{"formula": "Sn5Ge5Si2", "sg": "Cm", "case": "neutral Si vacancy (site 2 of 2), 36-atom cell", "xc": "hybrid DFT (HSE06)", "remark": "doubtful: a label or description may not fit the structure that was computed", "near-Fermi-level density of states (DOS, window half-width ≈ 0.4 eV) [states/eV per atom]": 0.155}
{"formula": "monoclinic Ga2B3N3As2", "sg": "Cm", "case": "As-site Ge (3-fold site), 16.7% Ge", "xc": "r²SCAN+SOC", "near-Fermi-level density of states (DOS, window half-width ≈ 0.4 eV) [states/eV per atom]": 0.062}
{"formula": "Sr2RuCo3Ge4", "sg": "C222", "case": "Pb substituting for Ge (next to 4 Co), 1 in 12", "xc": "SOGGA11", "near-Fermi-level density of states (DOS, window half-width ≈ 0.4 eV) [states/eV per atom]": 0.629}
{"formula": "trigonal ordered PtSe1.6Te0.4", "sg": "P3m1", "xc": "HSEsol", "near-Fermi-level density of states (DOS, window half-width ≈ 0.4 eV) [states/eV per atom]": 0.217}
{"formula": "Nb6Mo5Mn", "sg": "Immm", "case": "neutral H interstitial, 24-atom cell", "xc": "DFT-PBEsol", "near-Fermi-level density of states (DOS, window half-width ≈ 0.4 eV) [states/eV per atom]": 0.628}
{"formula": "YZrMo4", "sg": "F-43m", "xc": "r²SCAN+SOC", "near-Fermi-level density of states (DOS, window half-width ≈ 0.4 eV) [states/eV per atom]": 0.868}
{"formula": "trigonal Hf2TaS4Se2", "sg": "P-3m1", "case": "S-site P (site 2 of 2), 1 in 16", "xc": "TM", "near-Fermi-level density of states (DOS, window half-width ≈ 0.4 eV) [states/eV per atom]": 0.272}
{"formula": "hexagonal ordered Cu3In0.5Ga0.5", "sg": "P-6m2", "case": "neutral In antisite on the Cu site (site 2 of 2), 24-atom cell", "xc": "DFT (r2SCAN)", "near-Fermi-level density of states (DOS, window half-width ≈ 0.4 eV) [states/eV per atom]": 0.287}
{"formula": "monoclinic nickel gold telluride NiAuTe4", "sg": "P2/m", "xc": "mBEEF", "near-Fermi-level density of states (DOS, window half-width ≈ 0.4 eV) [states/eV per atom]": 0.502}
{"formula": "trigonal intermetallic Mg3Y3AuCu2", "sg": "P31m", "case": "neutral Cu vacancy, 27-atom cell", "xc": "hybrid DFT (HSE06)", "near-Fermi-level density of states (DOS, window half-width ≈ 0.4 eV) [states/eV per atom]": 0.668}
{"formula": "TiIrAu", "sg": "C2/m", "xc": "HSEsol", "near-Fermi-level density of states (DOS, window half-width ≈ 0.4 eV) [states/eV per atom]": 0.398}
{"formula": "trigonal intermetallic HfTa3Mn8", "sg": "P3m1", "case": "Mn-site Co (site 4 of 4), 4.17% Co", "xc": "DFT-PBEsol", "near-Fermi-level density of states (DOS, window half-width ≈ 0.4 eV) [states/eV per atom]": 1.368, "spin polarisation near the Fermi level [%]": 0.63, "total spin magnetic moment of the cell [μB]": 5.693, "maximum local spin moment [μB]": 0.594}
{"formula": "monoclinic SnPb4Se5S", "sg": "C2/m", "xc": "DFT-PBEsol", "near-Fermi-level density of states (DOS, window half-width ≈ 0.4 eV) [states/eV per atom]": 0.430}
{"formula": "orthorhombic strontium nickel silicide Sr2NiSi3", "sg": "Pmm2", "case": "Ni-site Fe, 1 in 4", "xc": "DFT-PBEsol", "near-Fermi-level density of states (DOS, window half-width ≈ 0.4 eV) [states/eV per atom]": 0.468, "spin polarisation near the Fermi level [%]": -8.83, "total spin magnetic moment of the cell [μB]": 1.79, "maximum local spin moment [μB]": 1.720}
{"formula": "Ti3Zn3N", "sg": "Fd-3m", "case": "Mn substituting for Ti, 1 in 12", "xc": "GAM", "near-Fermi-level density of states (DOS, window half-width ≈ 0.4 eV) [states/eV per atom]": 0.676, "spin polarisation near the Fermi level [%]": -3.58, "total spin magnetic moment of the cell [μB]": 1.348, "maximum local spin moment [μB]": 3.263}
{"formula": "hexagonal intermetallic CaNb6Sn6", "sg": "P6/mmm", "case": "Sn-site Al (site 2 of 3), 1 in 18", "xc": "rev-vdW-DF2", "near-Fermi-level density of states (DOS, window half-width ≈ 0.4 eV) [states/eV per atom]": 0.559}